According to r²SCAN, Ta at the Σ13 (320)[001] symmetric tilt grain boundary in fcc Cu (substituting for Cu, 4.34 solute atoms per nm²) has a shortest Ta–Cu interatomic distance of 2.68 angstrom, a q_Bader(Ta solute) of 1.26 e and an increase in normal expansion over the pure, solute-free grain boundary of 0.14 angstrom.